rigid-ion Morse (force field) gives GeSnO4 in Pmn21 an atomic volume of 10.6 A^3/atom.
DFT (PBE) predicts that LaIrSi₃ in I4mm has a formation energy per atom of -0.85 eV/atom.
r2SCAN+D3(BJ) gives a 2D form of HfSnSe₂Te₂ in Pm (layer number N = 1) a cleavage energy of 0.29 J m⁻².
PET-OMat-S+D3(BJ) (machine-learned potential) gives PbSnI4 in P2/m an atomic volume of 41.1 A^3/atom.
HSEsol predicts that GeSi5N8 in Pm has a calculated widest DOS gap near the Fermi level EF of 5.562 eV and a calculated energy gap between occupied and unoccupied states of 5.562 eV.
DFT (PBE) predicts that Cs₂PdC₂ (11-20) in P-3m1 (11.5 Å slab) has a mean NN distance of 2.167 Å, a separation of the film's two opposite outermost atomic planes of 8.946 Å and a min. internuclear distance of 1.271 Å.
MACE-MPA-0 (machine-learned potential) predicts that Li₄Ta₃NbO₁₂ in R3 has a formation energy per atom of -2.82 eV/atom.
PET-OMAD-S (machine-learned potential) gives a neutral vacancy on the P sublattice (site 2 of 2) in In₃Al₃P₂Sb₄ in P3m1 (36-atom cell, chemical potentials of the pure elements) a formation energy E_f of 2.41 eV.
SCAN predicts that a neutral vacancy on the Rb sublattice in RbAuSe in Cmcm (biaxial ε∥ = +1.6% on (100), 24 atoms/cell) (remark: doubtful: the moment doesn't fit the electron count, so bands are partly filled on this k-mesh) has a total magnetization of the cell of 0.780 Bohr magnetons and a largest single-site spin moment (m_max) of 0.070 Bohr magnetons.
PBE+D3(BJ) predicts that bismuth oxytelluride (101) in I4/mmm (7.6 Å slab) has an E_vac − E_VBM of 4.26 eV.
DFT-LDA predicts that the (111) surface of Al3Co in Pm-3m (6.5 Å film) has a density of states N(E) averaged over approximately EF ± 0.2 eV of 0.637 states/eV per atom.
DFT (PBE) predicts that elemental silicon (111) (film thickness: 19.0 Å, termination: H) has a surface energy referenced to the bulk and molecular H₂ of 0.110 J m⁻².
DFT (PBE) predicts that MgZnTe₂ (11-20) in P3m1 (13.4 Å slab) has an E_vac − E_VBM of 5.52 eV.
PET-OMat-S (machine-learned potential) predicts that Be₂CdZnTe₄ in Cm has a bulk modulus of 47 GPa.
PET-OMat-S (machine-learned potential) gives Hf₃VO₈ in C2/m an atomic volume of 12.1 A^3/atom.
hybrid DFT (HSE06) gives hafnium titanate in Pmn2₁ a calculated band gap of 5.04 eV. As measured, HfTiO4 (orthorhombic, Pbcn) has an optical gap of 3.42 eV (film, annealed, indirect allowed transition, XPS Hf:Ti 0.38:0.62, optical absorption).
PET-OMat-S+D3(BJ) (machine-learned potential) gives BiSbSe2Te in P2/m an atomic volume of 29.1 A^3/atom.
DFT (PBE) predicts that GeSiCSn in P3m1 has a density of states N(E) averaged over approximately EF ± 0.4 eV of 0.079 states/eV per atom.
DFT (PBEsol) predicts that a neutral vacancy on the Hf sublattice in HfSnS₄ in P-3m1 (24-atom cell, chemical potentials of the pure elements) (remark: doubtful: it includes the strain energy of another functional's geometry) has a formation energy E_f of 9.26 eV.
PBE+D3(BJ) gives the (100) face of cassiterite (tin(IV) oxide) (11.9 Å slab) a conduction band minimum below the vacuum level of 6.47 eV. Experiment gives SnO2 (P42/mnm) an electron affinity of 4.8 eV.
r2SCAN+SOC gives PtNiSi₂ (010) in Pmc2₁ (17.6 Å slab) a work function of 4.74 eV.
DFT (PBEsol) gives Pb substituting for Ag in La2AgCuSi2 in P-6m2 (1 in 4) a substitutional energy of 0.15 eV.
DFT (PBE) gives BaPtAs (001) in P2₁3 (10.2 Å slab) a γ_surf of 0.62 J m⁻².
DFT (PBE) predicts that the (11-20) surface of CaZn2As2 in P-3m1 (6.3 Å film) has a conduction band minimum below the vacuum level of 3.62 eV.